DFT results

Ti2PtZn [I4/mmm]; r2SCAN; plasma frequency 5.31 eV; RMS Fermi velocity 4.85 ×10⁵ m/s; λ × ρ_0 8.99 ×10⁻¹⁶ Ω m²; min. plasma freq. 5.22 eV; highest plasma frequency ω_p in any direction 5.50 eV; electrical resistivity times electron mean free path (ρ·λ) for transport along the best axis 8.59 ×10⁻¹⁶ Ω m²
HfPt2Zn [Pmmn]; r2SCAN; plasma frequency 4.82 eV; RMS Fermi velocity 6.86 ×10⁵ m/s; λ × ρ_0 15.3 ×10⁻¹⁶ Ω m²; min. plasma freq. 3.73 eV; highest plasma frequency ω_p in any direction 5.85 eV; electrical resistivity times electron mean free path (ρ·λ) for transport along the best axis 10.7 ×10⁻¹⁶ Ω m²